Co3PdMn2 [P3m1, No. 156] (+2.25% shear, axes [0001] and [11-20]) was studied in GGA-PBEsol, where its mean density of states in a window of roughly ±0.2 eV centred on EF equals 1.281 states/eV per atom, its spin polarization near EF equals -34.47 %, its largest local magnetic moment (spin contribution) equals 1.719 Bohr magnetons, its energy relative to the unstrained structure equals 1.634 meV/atom and its τ_shear equals 2.084 GPa.
TaGe2 [I4/mmm, No. 139] (same cell size and shape as MoGe2) was studied in PBE+SOC, where its mean density of states in a window of roughly ±0.2 eV centred on EF equals 0.253 states/eV per atom and its ⟨vF⟩ equals 8.127 10⁵ m/s.
NiSi2 [Fm-3m] (-1% uniaxial strain along [111]) was studied in LDA, where its mean density of states in a window of roughly ±0.2 eV centred on EF equals 0.288 states/eV per atom, its ⟨vF⟩ equals 6.635 10⁵ m/s, its energy relative to the unstrained structure equals 0.874 meV/atom and its σ_uniaxial (tensile > 0) equals -2.279 GPa.
Within r²SCAN+D3(BJ), Sb2Se2Te [R-3m, No. 166] (same cell size and shape as Ga2Se2Te) is found to have a mean density of states in a window of roughly ±0.2 eV centred on EF of 0.158 states/eV per atom.
Nb2CN [Imm2, No. 44] (under biaxial strain of +1.5% in the (010) plane) was studied in GGA-PBE, where its mean density of states in a window of roughly ±0.2 eV centred on EF equals 0.537 states/eV per atom, its ⟨vF⟩ equals 3.314 10⁵ m/s, its energy relative to the unstrained structure equals 9.984 meV/atom and its half-trace of the in-plane stress tensor (compression negative) equals 9.423 GPa.
Within optB88-vdW, ReSTe [P-6m2, No. 187] is found to have a mean density of states in a window of roughly ±0.2 eV centred on EF of 0.859 states/eV per atom.
Within r²SCAN+rVV10, W2MoGe2Si4 [Cm, No. 8] is found to have a mean density of states in a window of roughly ±0.2 eV centred on EF of 0.092 states/eV per atom.
Within PBE+D3(BJ), SrZn2Sb2 [P-3m1] is found to have a mean density of states in a window of roughly ±0.2 eV centred on EF of 0.040 states/eV per atom.
Within r²SCAN, RuNiSi4 [R-3m, No. 166] (pressure: 7.5 GPa) is found to have a mean density of states in a window of roughly ±0.2 eV centred on EF of 0.294 states/eV per atom.
ZrTaW2N4 [R-3m, No. 166] was studied in GGA-PBE, where its mean density of states in a window of roughly ±0.2 eV centred on EF equals 0.480 states/eV per atom.
Within vdW-DF, CaAu5 [F-43m, No. 216] (under biaxial strain of -3% in the (111) plane) is found to have a mean density of states in a window of roughly ±0.2 eV centred on EF of 0.322 states/eV per atom.
HfN [P63/mmc, No. 194] (under biaxial strain of -3% in the (0001) plane) was studied in r²SCAN, where its mean density of states in a window of roughly ±0.2 eV centred on EF equals 0.273 states/eV per atom, its energy relative to the unstrained structure equals 45.46 meV/atom and its half-trace of the in-plane stress tensor (compression negative) equals -21.23 GPa.
Within GFN1-xTB (tight binding), SnGe9 [Imm2, No. 44] (biaxially strained by -3% in the (100) plane, cell otherwise fixed) is found to have a mean density of states in a window of roughly ±0.2 eV centred on EF of 0.053 states/eV per atom.
Within LDA, ZrTiN2 [P-6m2, No. 187] (under biaxial strain of -0.75% in the (0001) plane) is found to have a mean density of states in a window of roughly ±0.2 eV centred on EF of 0.274 states/eV per atom, an energy relative to the unstrained structure of 2.442 meV/atom and a half-trace of the in-plane stress tensor (compression negative) of -4.915 GPa.
Within rSCAN, hexagonal close-packed Rh (pressure: 6 GPa) is found to have a mean density of states in a window of roughly ±0.2 eV centred on EF of 1.607 states/eV per atom and a ⟨vF⟩ of 3.961 10⁵ m/s.
Within r²SCAN, FePt2Ni5 [P4/mmm, No. 123] is found to have a mean density of states in a window of roughly ±0.2 eV centred on EF of 0.910 states/eV per atom, a spin polarization near EF of -67.74 % and a largest local magnetic moment (spin contribution) of 3.236 Bohr magnetons.